Calculated properties

Ti2Ag (I4/mmm, No. 139), +3% equibiaxial strain in (001), other strain components zero; DFT-PBEsol; (ρλ)_ab: 18.56 10⁻¹⁶ Ω m²; ρλ figure of merit for c-axis transport: 10.95 10⁻¹⁶ Ω m²; direction-averaged in-plane stress σip (positive for tension): 6.676 GPa